Calculated properties

At the DFT-LDA level, monoclinic Ti4CN3 in No. 12 shows a formation energy of -2.12 eV/atom.

At the GGA-PBEsol level, monoclinic HfZrTi4N6 in No. 12 (uniaxially strained by +2.4% along [001], zero transverse strain) shows a density of states within about 0.4 eV of the Fermi level of 0.381 states/eV per atom, an energy relative to the unstrained cell of 8.785 meV/atom and a uniaxial stress, positive in tension of 11.29 GPa.

According to SCAN, TaVTe8 in P422 has a density of states within about 0.2 eV of the Fermi level of 0.222 states/eV per atom, a spin polarisation near the Fermi level of -22.00 % and a largest spin moment on one atom of 1.520 μB.

At the r²SCAN+D3(BJ) level, cubic tetraiodogermane (GeI4) in No. 215 (remark: without LO-TO splitting) shows a highest zone-center phonon frequency of 249 cm-1.

At the PBE+D3(BJ) level, 1T-platinum(IV) selenide in No. 164 ((0001) biaxial strain, ε = -1.5%) shows a strain normal to the (0001) plane of 2.177 %.

At the WC level, orthorhombic TiMoSi4 in No. 38 shows a density of states within about 0.2 eV of the Fermi level of 0.558 states/eV per atom.

According to PET-MAD-S 1.6 (machine-learned potential), PdAu2Sn2Sb in P-4m2 has a formation energy of 0.00 eV/atom.

Experimentally, VC (NaCl type, Fm-3m) has a band gap of 0 eV (a metal, no gap). At the GGA-PBE level, hexagonal vanadium(IV) carbide (VC) in No. 194 (wurtzite input cell) shows a calculated band gap of 0.00 eV.

According to MACE-MPA-0 (machine-learned potential), orthorhombic RuCuAl2 in No. 67 has a shear modulus (Hill average) of 60.11 GPa and a Young's modulus (Hill average) of 160.5 GPa.

At the r2SCAN meta-GGA level, LiV2F7 in C2/c shows a net magnetic moment of 0.40 μB/atom.

At the GGA-PBE level, rhombohedral Cs4ZrSnI12 in No. 166 ((11-20) biaxial strain, ε = +1.5%) shows a calculated smallest direct gap of 0.637 eV.

According to PBE+U, monoclinic GdWO4Cl in No. 12 has a volume of 18.7 Å³/atom.

According to GGA-PBEsol, hexagonal YLaCl6 in No. 174 ((0001) biaxial strain, ε = +2%) has a volume of 24.8 Å³/atom.

At the PET-OMat-S (machine-learned potential) level, monoclinic ordered SrGa1.5Al2.5 in No. 3 (remark: without LO-TO splitting) shows a highest zone-center phonon frequency of 352 cm-1.

According to MACE-MPA-0 (machine-learned potential), rhombohedral ZrTa3AlC5 in No. 160 (uniaxially strained by -2.25% along [0001], zero transverse strain) has an energy relative to the unstrained cell of 10.02 meV/atom and a uniaxial stress, positive in tension of -12.72 GPa.

According to PET-OMat-S (machine-learned potential), tetragonal Ta3Nb4Ru7 in No. 99 ((001) biaxial strain, ε = +0.75%) has an energy relative to the unstrained cell of 1.394 meV/atom and a mean in-plane stress, positive in tension of 1.829 GPa.